SnO2 (I41/amd, No. 141), lattice parameters set to TiO2 values | PBE0+D3(BJ)-ATM | computed lowest direct bandgap 6.873 eV [measured: SnO2 (P42/mnm): band gap 3.6 eV (n-type)]
rutile HfO2 (P42/mnm, No. 136), 6 GPa | GLLB-SC | computed lowest direct bandgap 6.993 eV [measured: HfO2 (phase not stated) at ambient pressure: smallest direct gap 5.9 eV]
Ca2TiSnO6 (Fm-3m, No. 225) | PBE0 | computed lowest direct bandgap 5.668 eV
4H-SiC, -3.6% (0001) biaxial strain | r2SCAN meta-GGA | computed lowest direct bandgap 3.606 eV [measured: unstrained SiC (cubic, F-43m): smallest direct gap 6.0 eV (300 K)]
Ge9Si (Imm2, No. 44) | HSE06 hybrid DFT | computed lowest direct bandgap 1.035 eV
LaCuOS (P4/nmm) | GW (G0W0@PBE) | computed lowest direct bandgap 2.499 eV [measured: optical gap 3.1 eV (reflectivity)]
PbZnSSe (P3m1, No. 156), 2 GPa | optB88-vdW | computed lowest direct bandgap 0.926 eV
TlO4I (F-43m, No. 216) | HSE06@PBE | computed lowest direct bandgap 4.748 eV
antifluorite Na2Te, uniaxial [111] strain of +0.8% | PBE+D3(BJ) | computed lowest direct bandgap 2.134 eV
HfZrSi2O8 (I-4), +1% uniaxial strain along [001] | HSE06 hybrid DFT | computed lowest direct bandgap 6.383 eV
MgZnHf2O6 (R3, No. 146) | rSCAN | computed lowest direct bandgap 4.952 eV
tetragonal PbTiO3 (P4mm), +2.4% uniaxial strain along [100] | r2SCAN meta-GGA | computed lowest direct bandgap 3.228 eV